DFT results

## NaTlO in P3m1
r²SCAN results
density: 7.26 g/cm³
energy above competing phases: -33 meV/atom
cohesive energy: 3.08 eV/atom

## BeZrN2 in P3m1
r²SCAN results
volume: 10.6 Å³/atom

## CoMoBr3Cl2 in P-1
r2SCAN+rVV10 results
density: 4.35 g/cm³
energy above competing phases: 51 meV/atom
cohesive energy: 3.43 eV/atom

## Cs5Pt4Tl in P-42m
HSE results
calculated least direct gap: 0.77 eV